- the gas-phase protolysis MoO2Br2 + CH3C(O)OH → MoO2(CH3C(O)O)Br + HBr: ωB97M-V//ωB97X-D3(BJ) Eckart tunneling factor at the highest transition state (100 °C) 1, Eckart tunneling factor at the highest transition state (200 °C) 1, Eckart tunneling factor at the highest transition state (300 °C) 1, Eckart tunneling factor at the highest transition state (400 °C) 1
- Ru(acac)3 adsorbed on Ru(10-15) precovered with 5.9 Si per nm², 1.69 nm² cell, acac: acetylacetonate: r²SCAN+rVV10//rev-vdW-DF2 (remark: the same calculation in rev-vdW-DF2 missed its lab check on clean surfaces; the clean surface was searched harder than the layer; it binds differently on the clean surface) change in adsorption energy from the clean surface (positive if weaker) 4.18 eV
- monoclinic hafnium oxide, (Sn_{Hf} + La_{Hf}) complex, charge 0, spin 1/2, about C1 symmetry, nucleus: Hf with 7 O at 2.00 to 2.34 Å, 2.17 Å from the atom with the most spin: HSE06 net spin on the atom (in its Voronoi cell) -0.015 electrons, net s spin on the atom (in its PAW sphere) -0.001 electrons, net p spin on the atom (in its PAW sphere) -0.001 electrons, net d spin on the atom (in its PAW sphere) -0.015 electrons
- amorphous-phase InGaZnO4, O atom (of a hydroxyl; neighbours Zn at 2.03 Å (which has 4 O), Zn at 2.07 Å (5 O), In at 2.35 Å (6 O); H at 0.970 Å; 0.97 Å from the defect) at interstitial H (charge +1; as a hydroxyl; nearest metals In at 2.5 Å, Zn at 2.5 Å, Zn at 2.5 Å, Ga at 2.8 Å and Zn at 3.1 Å), convolved with a 1 eV broadening function, energies calibrated on the observed peak of ZnO: LAK with a full core hole on r²SCAN geometries (remark: not checked against measurements; a learned potential made the glass) peak cross-section of the O K-edge absorption (1st of 2 peaks) 1.51 Mb, peak cross-section of the O K-edge absorption (2nd of 2 peaks) 0.77 Mb
- fluorine-terminated m-HfO2(-111) with a F surface density of 18.3 nm⁻², reaction Hf* + 4 F* + 3 CH3SH(g) → Hf vacancy + HfF(SCH3)3(g) + 3 HF(g) at a top Hf atom (originally bonded to 6 F; already out on the surface, 6.3 Å from its lattice site), reconstructed surface, 1.31 nm² cell: ωB97M-V//r²SCAN+rVV10 (remark: r2SCAN+rVV10 missed its lab check on which materials etch; the surface has many rebuilt forms, and lower ones may exist; the surface is metastable, as it has a lower form) overall reaction energy per atom removed 5.38 eV
- OsAl intermetallic (Pm-3m), unsupported nanowire of diameter 0.59 nm with its axis along [100], made, 6-atom Al3Os3 repeat unit: RPBE on rescaled r²SCAN geometries (remark: its moments gain little, and may vanish with more k-points) largest atomic magnetic moment 0.58 μB, lowest atomic magnetic moment (negative if opposed to the largest) 0.00 μB, net sum of the atomic magnetic moments (per 6-atom cell) 1.18 μB
- Al3Ir (P63/mmc), rearranged defect that began as Cl on Ir's site: LAK + defect scattering theory (remark: not checked against measurements; the lattice has imaginary phonons in one or more functionals; may not be converged with the cell's size; a host atom left its site as it relaxed; may depend on the cell's size) residual resistivity in the dilute limit (averaged over directions) 165 μΩ cm per at.%
- (0001) face of wurtzite-structure ZnO after hydroxylation, carrying 5.6 OH bridges per nm², C atom (bonded to H and 2 C, and to Zn of the surface) of intact adsorbed acetylacetone (enol), surface coverage 0.92 nm⁻²: PBEsol ΔSCF on r²SCAN+rVV10 geometries (remark: not checked against measurements; the slab has an unscreened polarization field; at best metastable, as a reacted form is lower; a bond of the surface opens) core-level C 1s binding-energy shift (relative to C bonded to H and 2 C in gaseous Hacac) -2.84 eV